With HSE06+D3, we obtain for La2GeBr2 (P-3m1, #164) ([1-100], [11-20] shear strain component = +1.12%) a computed min. direct gap of 0.818 eV, a direction-averaged hole mass mh (harmonic mean) of 0.802 mₑ, a ΔE vs. the undeformed cell of 0.325 meV/atom and a shearing stress of 0.271 GPa.

Calculations on PdSn3 (Cmce) (+3% biaxial strain in the (100) plane) with r2SCAN yield a N(E) within ~0.4 eV of EF of 0.364 states/eV per atom and an average in-plane normal stress (+ tensile, − compressive) of 3.964 GPa.

Calculations on silver tetrachloroaurate (C2/m, #12) (uniaxial strain ε = +3% along [001]) with MS1 yield a computed bandgap energy of 0.9 eV.

Calculations on wurtzite GeC (P63mc) with GW (G₀W₀@PBE) yield a computed min. direct gap of 3.930 eV.

With PBEsol, we obtain for Zr2Ti4GeAs2 (Amm2, #38) (under 4.5 GPa pressure) a N(E) within ~0.2 eV of EF of 0.585 states/eV per atom.

With PBEsol+DMFT, we obtain for FeSeSN3Cl2 (P-1, #2) a largest local d moment surviving at long times in the paramagnet of 3.123 Bohr magnetons and a maximum equal-time d-shell moment of 3.320 Bohr magnetons.

Calculations on Hf2TiCrN4 (Pmm2) (+0.8% biaxial strain in the (100) plane) with HSE06 yield a maximum site-projected spin moment of 3.074 Bohr magnetons.

Calculations on C2H4N2Te2 (P2_1/c, #14) with r²SCAN+D3(BJ) yield an electron effective mass m* of 1.05 mₑ.